First-principles data

TiV5C6 (space group C2/m); r²SCAN; atomic volume 9.1 Å³/atom
monoclinic TiAgF$_{6}$ (space group C2/m, No. 12); r²SCAN+rVV10 shifted to the HSE06 gap; n(589 nm) at 48° from the a axis 1.64; refractive index at 589 nm at 20° to the c axis 1.82; RI at 589 nm (along b) 1.83
tetragonal Mn$_{5}$Cr$_{4}$V (space group P4/mmm, No. 123); r²SCAN; relative change in magnetic moment per unit volumetric strain, (dM/M)/(dV/V) 0.94; bulk modulus B 88.7 GPa
tetragonal Ga$_{5}$InCu (space group P4/mmm, No. 123); r²SCAN; maximum ρλ over the transport axes 8.67 ×10⁻¹⁶ Ω m²
KPF6 (space group R-3); r²SCAN; B/G 1.94; speed of sound (longitudinal) 3.53 km s⁻¹; shear wave velocity 1.95 km s⁻¹; average elastic wave velocity v$_{m}$ 2.17 km s⁻¹; characteristic Debye temperature Θ 276 K; amorphous limit of the lattice thermal conductivity 0.75 W/m-K
monoclinic ThCu$_{2}$Ba$_{2}$S$_{5}$ (space group C2/m, No. 12); r²SCAN; K$_{0}$ 53 GPa
monoclinic WScCa$_{2}$O$_{6}$ (space group C2/m, No. 12); HSE06; calculated min. direct gap 1.37 eV
tetragonal PdIr$_{3}$Mg$_{2}$Si$_{4}$ (space group P-4m2, No. 115); r²SCAN; atomic volume 15.8 Å³/atom
orthorhombic Al$_{2}$BiSbO$_{8}$ (space group Cmmm, No. 65); r²SCAN; electronic band gap at the r2SCAN level without SOC 1.11 eV
hexagonal AuPdSr$_{2}$P$_{2}$ (space group P-6m2, No. 187); r²SCAN; wavelength of the dip in R(λ) 690 nm; reflectance at the dip minimum 22 %
hexagonal In$_{6}$Ag$_{3}$Ba$_{2}$ (space group P-62m, No. 189); r²SCAN; imaginary dielectric function ε$_{2}$ (interband only) at 3 eV 13; imaginary dielectric function ε$_{2}$ (interband only) at 5 eV 3.2
CaZn2Al5 (space group Immm); r²SCAN; electric field gradient V$_{zz}$ at Ca 1.06 ×10²¹ V/m²; asymmetry parameter η of the Ca EFG tensor 0.58; Ca quadrupolar coupling constant C$_{Q}$ (absolute value) 1.05 MHz; highest NQR transition frequency for Ca 0.216 MHz; electric field gradient V$_{zz}$ at Zn -1.43 ×10²¹ V/m²; asymmetry parameter η of the Zn EFG tensor 0.77
Cr2Fe3Ge2 (space group R3m); r²SCAN; number of 3d electrons per chromium atom in filled states 5.1; band center ε_3d − E$_{F}$ of occupied Cr states -2.52 eV; number of 3d electrons per iron atom in filled states 6.8; band center ε_3d − E$_{F}$ of occupied Fe states -2.99 eV; number of 4s electrons per germanium atom in filled states 1.4; band center ε_4s − E$_{F}$ of occupied Ge states -9.73 eV
orthorhombic MgY$_{5}$La$_{6}$ (space group Immm, No. 71); r²SCAN; atomic volume 35.0 Å³/atom
orthorhombic ThCuRbTe$_{3}$ (space group Cmcm, No. 63); r²SCAN+rVV10 shifted to the HSE06 gap; calculated energy difference ΔE (absorption onset minus band gap) 0.47 eV; optical absorption edge at 10 μm⁻¹ (direct transitions only) 2.77 eV; optical absorption coefficient for vertical transitions at a wavelength of 589 nm 0.67 per μm; ideal solar cell efficiency for a 0.5 μm thick absorber with direct absorption only 17.2 %
monoclinic AgI$_{2}$O$_{6}$ (space group P2$_{1}$, No. 4); r²SCAN; mean Ag Bader volume 16.3 Å3; mean I Bader volume 16.9 Å3; mean O Bader volume 15.4 Å3